- N2 adsorbed on Mo(110) precovered with 1.7 PhEt per nm², 1.75 nm² cell, PhEt: ethylbenzene: optB88-vdW//rev-vdW-DF2 (remark: the same calculation in rev-vdW-DF2 missed its lab check on clean surfaces; the search may have missed a lower arrangement of the layer) adsorption energy (negative if bound) -1.53 eV
- SiHCl3 adsorbed on Ge(100)-(2×1), with one OH and one H on each dimer, and every OH on the same side of the row, coverage 0.78 per nm², intact: HSE06-D3//r²SCAN+rVV10 (remark: not checked against measurements; at best metastable, as a reacted form is lower in r2SCAN+rVV10) adsorption energy (negative if bound) -0.59 eV
- WCl5 adsorbed on fluorinated bixbyite In2O3(111), with 3.4 bridging F per nm², coverage 0.56 per nm², intact: r²SCAN+rVV10 (remark: not checked against measurements; partly dissociated, with a bond stretched by over 18%; the gap nearly closes, so it's sensitive to the cell and method; a bond of the surface opens) adsorption energy (negative if bound) -3.19 eV
- AlI on Al-terminated Ni2Al3(10-11): r²SCAN+rVV10//rev-vdW-DF2 (remark: the same calculation in rev-vdW-DF2 missed its lab check) adsorption energy (negative if bound) -2.72 eV, formation energy (against Al(s), HI(g) and H2(g)) -1.86 eV
- (CH3)2NNH2 adsorbed on Ru(0001) precovered with 4.9 C2H5 per nm², 1.02 nm² cell: rev-vdW-DF2 (remark: this method missed its lab check on clean surfaces; the layer has a lower arrangement that the search missed; the search may have missed a lower arrangement of the layer) adsorption energy (negative if bound) -0.91 eV, change in adsorption energy from the clean surface (positive if weaker) 0.90 eV
- RuCp2 adsorbed on bare anatase TiO2(001), 0.78 intact molecules per nm²: RPBE-D3//r²SCAN+rVV10 (remark: not checked against measurements; the real surface's reconstruction is left out; the surface is metastable, as it has a lower form; a bond of the surface opens) adsorption energy (negative if bound) -0.77 eV
- Rh(MeCp)(chd) adsorbed on Rh(111) precovered with 7.6 O per nm², 1.57 nm² cell, chd: 1,3-cyclohexadiene: r²SCAN+rVV10//rev-vdW-DF2 (remark: the same calculation in rev-vdW-DF2 missed its lab check on clean surfaces; includes a transfer of charge that depends on the cell, and is probably overstated; the layer has a lower arrangement that the search missed; the search may have missed a lower arrangement of the layer; the slab's lower magnetic state isn't used) adsorption energy (negative if bound) -1.33 eV
- HOAc on a clean InAs(110) surface, 0.64 intact molecules per nm²: r²SCAN+rVV10 (remark: this method missed its lab check) adsorption energy (negative if bound) -1.03 eV